Calculated properties

## TiSnSe4 (C2/m), -1.2% biaxial strain in the (100) plane
rVV10 results
DOS near E$_F$ (about ±0.2 eV): 0.380 states/eV per atom
elastic strain energy: 1.601 meV/atom
mean in-plane normal stress in the tension-positive convention: -0.930 GPa